DFT results

[RPBE on r2SCAN geometries] OsAl (Pm-3m), Co migration by the vacancy mechanism, on Os's site, paired with a vacancy of Os (remark: not checked against measurements; an upper bound; activation energies built on it missed their lab check): migration energy for three-dimensional diffusion = 2.73 eV, highest transition-state energy among the impurity hops, referenced to the ground-state impurity–vacancy complex = 2.64 eV